Crystal & Symmetry & Case & Functional & Remark & Calculated electronic band gap [eV] & lab value \\
\hline
MoPt7 & P-6m2, #187 & - & HSE & - & 0.0 & - \\
Cu2In5GaP4S4 & I-42m & - & r²SCAN & - & 0.4 & - \\
Sc4BiSe3 & Pmmm & - & HSEsol & - & 0.0 & - \\
BaILuO6 & P312, #149 & - & HSE & - & 4.0 & - \\
CuSb2Sn & I-42d, #122 & P = 1.5 GPa & BEEF-vdW & - & 0.0 & - \\
F7PSn & P-1, #2 & - & HSE & - & 6.3 & - \\
ordered Hg0.25Zn0.75Se0.5Te0.5 & R3m, #160 & - & LDA & - & 0.0 & - \\
GaGeKO4 & I-4, #82 & -3% [110] uniaxial strain & SG4 & - & 2.2 & - \\
Cd3Pb3S2Te4 & P4mm, #99 & - & HSEsol & - & 0.0 & - \\
ilmenite-type O3TiZn & - & under uniaxial strain of +1% in the [0001] direction, other dimensions fixed & DD-RSH-CAM & - & 6.0 & unstrained O3TiZn (R-3): band gap 3.06 eV \\
NbS6Sn2 & C2/m, #12 & - & HSE06+D3(BJ) & - & 0.0 & - \\
ordered Au2Sn0.5Ge0.5Sb & Imma, #74 & Imma site ordering, fraction of unlike pairs = 46% & HSE & - & 0.0 & - \\
As4MoNb & P2/m, #10 & +1.5% shear, axes [010] and [001] & HSE & - & 0.0 & - \\
CuKS3U & Cmcm, #63 & +1.5% [001] uniaxial strain & HSE & doubtful & 2.2 & - \\
Li2NaRh3S6 & R-3, #148 & - & HSE & - & 2.1 & - \\
CoMg2Sn & P6_3/mmc, #194 & - & TPSS & - & 0.0 & - \\
KSb & P2_1/c, #14 & - & r²SCAN & - & 0.9 & band gap 0.9 eV \\
As5SY6 & C2/m, #12 & biaxially strained by +3% in the (001) plane & GGA-PBEsol & - & 0.0 & - \\
LuNaRhSb & P-43m, #215 & - & HSE & - & 0.0 & - \\
TeZn & P6_422, #181 & biaxially strained by -3.6% in the (11-20) plane & HSE & - & 1.2 & unstrained TeZn (F-43m): band gap 2.26 eV (298 K) \\
cubic LaAlO3 & Pm-3m & +2% biaxial strain in the (001) plane & HSE06@PBE & - & 4.8 & unstrained LaAlO3 (perovskite, R-3c): band gap 5.6 eV \\
HfNO2Sc & I2_12_12_1, #24 & biaxially strained by -1% in the (001) plane & HSE & - & 3.6 & - \\
CsYO2 & P63/mmc & at 10 GPa & r2SCANh & - & 4.2 & - \\
As2LaMg2 & P-3m1, #164 & biaxially strained by +3% in the (0001) plane & r²SCAN & - & 0.0 & - \\